Calculated properties

- YMg2Ag4Zn (R-3m): r²SCAN formation enthalpy -0.17 eV per atom
- AgUBr6 (C2): r²SCAN+rVV10 formation enthalpy -1.19 eV per atom
- CsPdHg3 (Pm-3m): r²SCAN formation enthalpy -0.32 eV per atom
- Na2BaTi2Si4O14 (Ima2): r²SCAN formation enthalpy -3.05 eV per atom